Computed values

DFT-HSE06 predicts that C15 Al2Ca (Fd-3m) (at the r2SCAN equilibrium geometry) has a mean Fermi velocity vF of 9.78 ×10⁵ m/s.

DFT-r2SCAN predicts that W (Im-3m) (under a constant hydrostatic tension of 2 GPa, in tension along [111], other stresses relaxed, stress and strain counted from the hydrostatic state) has a volume strain εV in tension at ε = 15% of 6.3 %, a volume strain εV in tension at ε = 17.5% of 7.5 %, a volume strain εV in tension at ε = 20% of 8.7 %, a volume strain εV in tension at ε = 22.5% of 9.9 %, a volume strain εV in tension at ε = 25% of 11.0 % and a volume strain εV in tension at ε = 27.5% of 11.8 %.

DFT-r2SCAN gives an In atom (neighbours O at 2.04, 2.11, 2.11, 2.18 and 2.20 Å; nearest metal Zn at 2.97 Å; 4.32 Å from the defect) at an O vacancy (charge +1; the missing O was bonded to 1 In, 1 Ga and 2 Zn; nearest metals Ga at 1.6 Å, Zn at 1.9 Å, Zn at 2.3 Å, In at 2.7 Å and Ga at 3.5 Å) in amorphous In-Ga-Zn-O (In:Ga:Zn = 1:3:2) (remark: a learned potential made the glass; this form is never the stable one in HSE06) an atomic s spin population ρs in the PAW sphere of 0.002 electrons, a spin-up minus spin-down p occupancy of the atom's PAW sphere of 0.002 electrons and a l = 2 spin population in the atom's PAW augmentation sphere of 0.001 electrons.

PBEsol + Boltzmann transport with a constant mean free path predicts that rhombohedral nickel carbide (at the r2SCAN equilibrium geometry) (remark: the same calculation in r2SCAN missed its lab check) has a Hall carrier concentration nH at 295 K (from the magnitude of the mean RH) of 13.3 ×10²² cm⁻³ and a Hall mobility per nanometre of carrier mean free path (T = 295 K) of 0.450 cm2/V·s.